Crystal  Space group  Functional  Magnetization M [μ_B/atom]
orthorhombic Sr7GeN6  Pbcn, orthorhombic  r2SCAN  0.0
tetragonal Hf2GaSb3  P-4m2, tetragonal  r2SCAN  0.0
1T-tantalum ditelluride  P-3m1, trigonal  vdW-DF3-opt2  0.0
rhombohedral Ba4O3  R-3m, rhombohedral  vdW-DF3-opt2  0.0